Calculated properties

Calculations on the (11-20) surface of UBi2O6 [P-3m1] (7.7 Å film) with HISS yield an ionization potential (IP) of 6.43 eV. Calculations on a CaZrO3(010) slab [Cmcm, No. 63] (thickness t = 15.5 Å) with LDA yield an ionization potential (IP) of 3.44 eV. Calculations on an InAl2N3(010) slab [Cc, No. 9] (thickness t = 9.7 Å) with SG4 yield an ionization potential (IP) of 5.06 eV. With HSE06, we obtain for a Ca2LaTaO6(010) slab [C2/m, No. 12] (thickness t = 11.7 Å) an ionization potential (IP) of 6.27 eV. With GGA-PBEsol, we obtain for an Ag2CdGeSe3Te(010) slab [Cm, No. 8] (thickness t = 4.2 Å) an ionization potential (IP) of 5.65 eV. With HSE06+D3, we obtain for a sheet of HfTiS2Se2 [C2/m, No. 12] (1 layer thick) an ionization potential (IP) of 6.04 eV. With GGA-PBEsol, we obtain for a ScBiSe3(010) slab [P2_1/m, No. 11] (thickness t = 7.9 Å) an ionization potential (IP) of 5.56 eV. With r²SCAN, we obtain for a (010) film of Pb3Sn2Se5 (around 9 Å thick, {100} surface in the parent cubic setting) an ionization potential (IP) of 4.27 eV. Calculations on an YAuSi(11-20) slab [P6_3mc, No. 186] (thickness t = 4.3 Å) with GGA-PBEsol yield an ionization potential (IP) of 4.17 eV. With r²SCAN, we obtain for an Al3AsSb2(10-10) slab [P6_3mc, No. 186] (thickness t = 3.7 Å) an ionization potential (IP) of 5.38 eV. Calculations on a MgPb2SnSe4(010) slab [C2/m, No. 12] (thickness t = 10.4 Å) with HSE12 yield an ionization potential (IP) of 4.77 eV. With r²SCAN, we obtain for the (010) surface of Sn3Ge2Si [Cm] (4.3 Å film, hydrogen-capped) an ionization potential (IP) of 5.07 eV. With HSE12, we obtain for a Sn_S^× center (next to 3 Sn) in a sheet of Sn2PtS6 (27-atom supercell) (remark: doubtful) an ionization potential (IP) of 6.30 eV. With LDA, we obtain for a sheet of SnTeS4 [Pmn2_1, No. 31] (1 layer thick) an ionization potential (IP) of 6.01 eV. With SCAN, we obtain for the (100) surface of Al2PAs [Pca21] (3.4 Å film) an ionization potential (IP) of 5.95 eV. Calculations on a SrTeO4(001) slab [P2/c, No. 13] (thickness t = 10.6 Å) with GGA-PBEsol yield an ionization potential (IP) of 6.31 eV. With r²SCAN, we obtain for an In2Ga3PSb4(11-20) slab [R3m, No. 160] (thickness t = 4.3 Å) an ionization potential (IP) of 5.21 eV. Calculations on a MgCuAs(11-20) slab [P3m1, No. 156] (thickness t = 4.1 Å) with r²SCAN yield an ionization potential (IP) of 4.80 eV. With GGA-PBEsol, we obtain for a BiGaO3(11-20) slab [R-3, No. 148] (thickness t = 7.8 Å) an ionization potential (IP) of 6.09 eV. Calculations on the (001) surface of Pb2PdCl6 [P21/c] (12.1 Å film) with GGA-PBEsol yield an ionization potential (IP) of 6.40 eV. Calculations on a sheet of HfS2 [R-3m, No. 166] (4-layer stack) with MGGAC yield an ionization potential (IP) of 7.10 eV. Calculations on the (001) surface of BaScTe3 [C2/m] (8.1 Å film) with WC yield an ionization potential (IP) of 4.33 eV. With r²SCAN, we obtain for the (10-10) surface of CdSn3Se4 [R-3m] (4.8 Å film) (remark: doubtful: the cells may differ in a second way, such as a distortion that only some of them made, so their differences needn't come from the stated change) an ionization potential (IP) of 4.55 eV. Measurements on CdSe (wurtzite, P63mc) find an ionisation energy of 6.5 eV. With r2SCAN+D4, we obtain for the (10-10) surface of wurtzite CdSe [P63mc] (3.7 Å film) an ionization potential (IP) of 5.83 eV. With HSE06, we obtain for a Zr3TiO8(010) slab [Cmmm, No. 65] (thickness t = 10.2 Å) an ionization potential (IP) of 7.78 eV. Calculations on an Ag2GeS3(010) slab [P2_1/c, No. 14] (thickness t = 9.7 Å) with GGA-PBEsol yield an ionization potential (IP) of 5.75 eV. Calculations on a MgTe2(010) slab [Pnnm, No. 58] (thickness t = 14.1 Å) with HSE06 yield an ionization potential (IP) of 5.20 eV. With r²SCAN, we obtain for a Co2V2O7(010) slab [C2/m, No. 12] (thickness t = 8.5 Å) (remark: doubtful: the cell isn't fully relaxed) an ionization potential (IP) of 6.00 eV. With vdW-DF3-opt2, we obtain for a SrCaZnAs2(100) slab [Cmc2_1, No. 36] (thickness t = 8.5 Å) an ionization potential (IP) of 4.01 eV. With r²SCAN, we obtain for the (10-10) surface of NaIrS2 [P-3m1] (12.6 Å film) an ionization potential (IP) of 4.74 eV. Calculations on a BeCu2Br4(100) slab [I-42m, No. 121] (thickness t = 14.0 Å) with LDA yield an ionization potential (IP) of 5.94 eV. Calculations on a Cs2AgCuO4(010) slab [Amm2, No. 38] (thickness t = 10.4 Å) with HISS yield an ionization potential (IP) of 5.35 eV.